Simulation summary

## BaCrF5 (P212121)
r2SCAN+U and HSE06 results
remark: signs depend on the cell's orientation
piezo coefficient d14: 4.0 pC/N
piezo coefficient d25: 0.0 pC/N
piezo coefficient d36: 2.4 pC/N

## LaZn2PN4 (I-42m)
r2SCAN results
remark: signs depend on the cell's orientation
piezo coefficient d14: -2.4 pC/N
piezo coefficient d36: -7.1 pC/N

## Cu3NbTe3S (R3m)
r2SCAN+rVV10 and r2SCAN results
remark: signs depend on the cell's orientation
piezo coefficient d15: 3.7 pC/N
piezo coefficient d22: 0.9 pC/N
piezo coefficient d31: 0.9 pC/N
piezo coefficient d33: -3.7 pC/N

## NiGaCr4S8 (F-43m)
r2SCAN and PBEsol+U results
remark: signs depend on the cell's orientation
piezo coefficient d14: 0.6 pC/N

## W3MoSe2S6 (P3m1)
r2SCAN+rVV10 and r2SCAN results
remark: signs depend on the cell's orientation
piezo coefficient d15: 0.1 pC/N
piezo coefficient d22: 0.2 pC/N
piezo coefficient d31: 0.0 pC/N
piezo coefficient d33: 0.1 pC/N

## Nd(HCO2)3 (R3m)
r2SCAN results
remark: signs depend on the cell's orientation
piezo coefficient d15: -7.3 pC/N
piezo coefficient d22: 4.1 pC/N
piezo coefficient d31: 0.4 pC/N
piezo coefficient d33: -3.1 pC/N

## Mg3Hg2Se5 (I-4m2)
r2SCAN+rVV10 and r2SCAN results
remark: signs depend on the cell's orientation
piezo coefficient d15: -14.2 pC/N
piezo coefficient d31: -6.7 pC/N

## In4Sn3O12 (P1)
r2SCAN results
remark: signs depend on the cell's orientation
piezo coefficient d31: 2.6 pC/N
piezo coefficient d32: 0.0 pC/N
piezo coefficient d33: -5.1 pC/N
piezo coefficient d34: 8.4 pC/N
piezo coefficient d35: 2.5 pC/N
piezo coefficient d36: -0.3 pC/N

## Co5GaS8 (F-43m)
r2SCAN+U and HSE06 results
remark: signs depend on the cell's orientation
piezo coefficient d14: -2.8 pC/N

## stannite Cu2ZnSiTe4
r2SCAN+rVV10 and r2SCAN results
remark: signs depend on the cell's orientation
piezo coefficient d14: 1.6 pC/N
piezo coefficient d36: 2.6 pC/N

## Cu6TaNbS8 (P-4m2)
r2SCAN results
remark: signs depend on the cell's orientation
piezo coefficient d15: -5.0 pC/N
piezo coefficient d31: -2.5 pC/N

## half-Heusler ScPtSb (F-43m)
r2SCAN results
remark: signs depend on the cell's orientation
piezo coefficient d14: 1.5 pC/N